compound; space group; method; modulus of rigidity [GPa]; modulus of elasticity [GPa]; experiment
potassium trivanadate; No. 11; r²SCAN+rVV10; 22; 55; -
K2ZrTe3; P21/m; r²SCAN; 15; 38; -
yttrium gallium aluminum oxide Y8GaAl7O24; No. 2; r²SCAN; 120; 303; -
Ca-Sc-Ti-Rh compound CaSc2Ti2Rh5; No. 123; r²SCAN; 55; 146; -
Ti2ZnC; P63/mmc; LDA; 62; 161; -
wurtzite gallium phosphide; -; r²SCAN+rVV10; 57; 141; GaP (F-43m): shear modulus 56.5 GPa, Young's modulus 139 GPa (polycrystal, 298 K)
Li3FeHP2O8; No. 2; r²SCAN+U; 46; 117; -
LaNi2P2; I4/mmm; r²SCAN; 51; 130; -